When the reaction HfCl4 → HfCl3* + Cl* (opening one of the surface's Si-Si bonds) on Si₀.₅Ge₀.₅(100) terminated with OH on the Si atom and H on the Ge atom of every dimer, on alternate sides of the row (1.22 nm² of surface per supercell) is calculated with r2SCAN+rVV10 (remark: one random arrangement of the alloy), the newly formed Hf-Si bond length in the product is 2.61 Å and the newly formed Cl-Si bond length in the product is 2.13 Å.
When the reaction Si-H* + Hf(MeCp)2Me(OMe) → Si-Hf(MeCp)2(OMe)* + CH4 (Hf(MeCp)2Me(OMe) = methoxo(methyl)bis(methylcyclopentadienyl)hafnium) on 4H-SiC(0001), with one H on each top Si atom (0.98 nm² cell) is calculated with r2SCAN+rVV10 (remark: on the hexagonally stacked one of this polytype's two terraces), the newly formed Hf-Si bond length in the product is 3.33 Å.
When the reaction Si-H* + HfCp(NMe2)3 → Si-Hf(C5H5)(NMe2)2* + HNMe2 (HfCp(NMe2)3 = (cyclopentadienyl)tris(dimethylamido)hafnium) on Si(100)(2×1) saturated with one NH₂/H pair per dimer (all NH₂ on one side of the row) (1.18 nm² of surface per supercell) is calculated with r2SCAN+rVV10, the newly formed Hf-Si bond length in the product is 2.84 Å.